Q: What does PBEsol give for tetragonal YNiB4 (I4/mmm, no. 139)?
A: The DOS within ~0.4 eV of EF is 0.257 states/eV per atom.

Q: What does r2SCAN+rVV10 give for tetragonal Zr4CoGa (P4/mcc, no. 124)?
A: The DOS within ~0.4 eV of EF is 1.188 states/eV per atom.

Task: estimate the optB88-vdW result for neutral C_i in tetragonal Mg3AgCu2 (P4/mmm, no. 123) (24-atom cell).
Answer: DOS within ~0.4 eV of EF 0.296 states/eV per atom

Task: estimate the HSE06 result for Hf_Sc (10-fold site) in rhombohedral Sc3Pd2 (R-3, no. 148) (1 in 18).
Answer: DOS within ~0.4 eV of EF 0.788 states/eV per atom

Task: estimate the HSE03 result for triclinic CuAl7 (P1, no. 1).
Answer: DOS within ~0.4 eV of EF 0.312 states/eV per atom

Task: estimate the LDA result for P substituting for Si (site 5 of 5) in Ge5Si5C2 (P1) (1 in 10).
Answer: DOS within ~0.4 eV of EF 0.224 states/eV per atom

Q: What does HSE06 give for neutral Y_In in trigonal YAuIn (P31m, no. 157) (27-atom cell)?
A: The DOS within ~0.4 eV of EF is 0.348 states/eV per atom.

Task: estimate the SOGGA result for monoclinic In2Sb2Ga2Te9 (C2/m, no. 12).
Answer: DOS within ~0.4 eV of EF 0.329 states/eV per atom

Q: What does PBEsol give for Pb_Ga (next to 3 As and 1 Sb) in rhombohedral InGa4As3Sb2 (R3m, no. 160) (1 in 12) (remark: doubtful: it relaxed to a cell whose proportions differ from the given one's by over 8%)?
A: The DOS within ~0.4 eV of EF is 0.106 states/eV per atom.

Task: estimate the r2SCAN result for Nb_Mo in D019 MoCo3 (1 in 6).
Answer: DOS within ~0.4 eV of EF 0.685 states/eV per atom, spin polarization near EF -2.01 %, net magnetic moment of the simulation cell (spin only) 10.39 μB and maximum site-projected spin moment 0.783 μB

Task: estimate the r2SCAN result for Ni_Ag in orthorhombic AgMnSnSe4 (Imma, no. 74) (1 in 4).
Answer: DOS within ~0.4 eV of EF 0.349 states/eV per atom, spin polarization near EF 40.52 %, net magnetic moment of the simulation cell (spin only) 17.58 μB and maximum site-projected spin moment 4.178 μB

Q: What does r2SCAN give for monoclinic Ti4CoPt3Si4 (Pm, no. 6)?
A: The DOS within ~0.4 eV of EF is 0.531 states/eV per atom.

Q: What does SG4 give for Pt_Au (next to 3 Au) in orthorhombic La2Au3Cu (Pmm2, no. 25) (1 in 12)?
A: The DOS within ~0.4 eV of EF is 0.682 states/eV per atom.

Task: estimate the r2SCAN result for monoclinic InGaAl4P2As4 (C2/m, no. 12).
Answer: DOS within ~0.4 eV of EF 0.353 states/eV per atom and mixing energy relative to GaAl2PAs2 and InAl2PAs2 in the Immm structure 0.076 meV atom⁻¹

Task: estimate the PBEsol result for monoclinic Sr4GaBi (C2/c, no. 15).
Answer: DOS within ~0.4 eV of EF 0.763 states/eV per atom

Task: estimate the r2SCAN result for W_Fe in L12 FePd3 (1 in 8).
Answer: DOS within ~0.4 eV of EF 0.713 states/eV per atom, spin polarization near EF -42.72 %, net magnetic moment of the simulation cell (spin only) 32.12 μB and maximum site-projected spin moment 3.656 μB